DFT results

1. W2PtAl5 (P4/mmm, #123): PET-OMat-S (machine-learned potential) GH 77.80 GPa, Young's modulus (Voigt–Reuss–Hill average) 199.9 GPa, elastic stiffness coefficient c11 238.4 GPa, elastic stiffness coefficient c12 147.7 GPa, elastic stiffness coefficient c13 82.22 GPa, elastic stiffness coefficient c33 293.5 GPa
2. InGaNAs (R3m), -2% biaxial strain in the (0001) plane: DFT-PBE out-of-plane strain normal to (0001) 1.150 %
3. GaBP2 (P-4m2, #115): SCAN calculated Eg 0.7 eV
4. AlGaO3 (Cm): DFT-PBE density 4.658 g/cm³, average nearest-neighbour interatomic distance 1.843 Å, a-axis lattice constant 12.19 Å, lattice constant b 3.011 Å, unit-cell parameter c 5.793 Å, interaxial angle β in the conventional cell 103.9 °
5. Na2Pt (P63/mmc, #194), (10-10) biaxial strain, ε = +1.5%: DFT (LDA) lowest zone-centre optic mode frequency (negative when imaginary) -40.01 cm^-1
6. Mn2CoPd (P4/mmm, #123): DFT-PBE ΔHf -0.1 eV per atom
7. ordered Sc0.25In0.25Al0.5N (P3m1, #156): DFT (LDA) (remark: doubtful: it includes the strain energy of another functional's geometry) ΔHf -1.3 eV per atom
8. Sr3Ga3Si2TaO14 (P321, #150): DFT-PBE (remark: doubtful: it includes the strain energy of another functional's geometry) ΔHf -2.7 eV per atom
9. PbIn9 (C2): DFT-r2SCAN atomic volume 27 Å3/atom
10. ordered In0.25Ga0.25Al0.5Sb (P-4m2, #115): DFT-PBE atomic volume 32 Å3/atom
11. HfRhSiP (P4/nmm, #129): PET-OMAD-S (machine-learned potential) (remark: without LO-TO splitting) ω_max(Γ) 337 cm^-1
12. ordered Mg0.5Hg0.5S (P-4m2, #115): DFT-r2SCAN calculated Eg 1.4 eV